Calculated properties

crystal  symmetry  case  functional  remark  specific surface energy [J/m^2]
Cu2CoBr4  I-42m  (101) surface, 9.9 Å film  PBEsol  -  0.12
HfPdGa2  Pnma  (100) surface, 13.0 Å film  PBEsol  -  1.98
Sn3P4  R-3m  (11-20) slab, t_film = 4.1 Å  HSE06  doubtful: it includes the strain energy of another functional's geometry  0.41
LaSn  Cmcm  (001) surface, 8.8 Å film  r²SCAN  -  0.81
TiHg  P4/mmm  (110) slab, t_film = 12.7 Å  PET-OMat-S (machine-learned potential)  -  1.13
Fe3Co2Pd  P4/mmm  (101) slab, t_film = 10.4 Å  rMS-RPBEl  doubtful: it includes the strain energy of another functional's geometry  2.23
MgHfZrAg  P4mm  (110) slab, t_film = 8.9 Å  LDA  doubtful: it includes the strain energy of another functional's geometry  1.70
CdPo  F-43m  (110) surface, 14.2 Å film  LDA  doubtful: it includes the strain energy of another functional's geometry  0.29
Y3RhGa3Sn2  P-62m  (10-10) slab, t_film = 6.2 Å  r2SCAN+SOC  doubtful: it includes the strain energy of another functional's geometry  0.94
WRh  P4/mmm  (110) slab, t_film = 5.8 Å  SevenNet-l3i5 (machine-learned potential)  -  2.81
Li2SrSe2  P-3m1  (11-20) slab, t_film = 8.6 Å  r²SCAN  -  0.60
MnAu2Ga  Fm-3m  (110) slab, t_film = 8.9 Å  r²SCAN  -  0.84
CaCuAs  P-6m2  (11-20) slab, t_film = 4.1 Å  mBEEF  doubtful: it includes the strain energy of another functional's geometry  0.93
CsHg2InSe4  I222  (001) slab, t_film = 13.8 Å  SOGGA  doubtful: it includes the strain energy of another functional's geometry  0.11
KBH4  P42/nmc  (100) slab, t_film = 11.6 Å  LDA  doubtful: it includes the strain energy of another functional's geometry  0.28
Y4N2STe2  C2/m  (110) slab, t_film = 11.1 Å  PBEsol  -  0.80
Y5SiSe4  I4/m  (100) slab, t_film = 13.6 Å  MS1  doubtful: it includes the strain energy of another functional's geometry  0.92
Gd2Te3  Pnma  (100) surface, 17.9 Å film  HISS  doubtful: it includes the strain energy of another functional's geometry  0.45
CaPd4P2  P42/mnm  (001) slab, t_film = 5.5 Å  r2SCAN+D3(BJ)  -  1.63
Cs2OsO2F4  C2/m  (010) slab, t_film = 9.5 Å  SevenNet-0 (machine-learned potential)  -  0.30
Au2In3  P63/mmc  (0001) slab, t_film = 13.2 Å  mBEEF  -  0.61
Ba5Ca  P4/mmm  (110) surface, 10.3 Å film  HSE06  doubtful: it includes the strain energy of another functional's geometry  0.33
La3Rh2In3  C2/m  (010) slab, t_film = 9.6 Å  HSE06  doubtful: it includes the strain energy of another functional's geometry  1.17
In8GaSn6  R-3  (10-11) slab, t_film = 13.6 Å  PBEsol  -  0.42